Simulation summary

Task: estimate the GGA-PBEsol result for CsMn$_2$P$_2$ (I4/mmm, #139).
Answer: magnetization M 0.73 μB per atom

Task: estimate the GGA-PBEsol result for the PdNiSn$_2$ (100) surface (Pmn2$_1$, #31) (3.9 Å thick).
Answer: mean NN distance 2.513 Å, height difference between the highest and lowest nuclei in the film 3.034 Å and smallest interatomic separation 2.492 Å

Q: What does GGA-PBEsol give for Si$_3$GeO$_8$ (C2, #5)?
A: The formation energy referenced to the P41212 phases of SiO$_2$ and GeO$_2$ is 6.799 meV per atom.

Task: estimate the HSE result for As substituting for S in a sheet of MoSSe (25% As).
Answer: calculated max. energy gap near E$_F$ 1.530 eV, calculated energy gap between occupied and unoccupied states 0.128 eV and largest atomic spin magnetic moment 0.264 Bohr magnetons

Task: estimate the GGA-PBE result for a substitutional Mo impurity at the Fe site in cubic Laves phase HfFe$_2$ (1 of 16 replaced).
Answer: energy of substitution 0.75 eV

Task: estimate the r²SCAN result for the TiNbCN (110) surface (P4/mmm, #123) (4.3 Å thick).
Answer: average DOS within approximately ±0.2 eV of the Fermi level 0.397 states/eV per atom

Task: estimate the GGA-PBE result for the (010) surface of C54 TiSi2 (Fddd) (10.2 Å film).
Answer: vacuum work function 4.61 eV
Measurements on TiSi2 (Fddd) find a work function of 4.1 eV.

Task: estimate the GGA-PBEsol result for CoNiSi$_4$ (P4/mmm, #123).
Answer: lattice parameter along the a axis 3.775 Å and lattice parameter c 5.324 Å